## gaseous WSF4⁺, doublet, cation of: tetrafluorosulfidotungsten
ωB97X-D3(BJ) results
interatomic distance d(W-S): 2.234 angstrom
shortest distance from the central tungsten atom to a ligand fluorine atom: 1.796 angstrom
largest W–F separation between centre and ligand: 1.813 angstrom
smallest angle subtended at tungsten by two bonded fluorine atoms: 92 degrees
widest angle at tungsten between two W–F bonds: 172 degrees
minimum bond angle θ(F–W–S): 86 degrees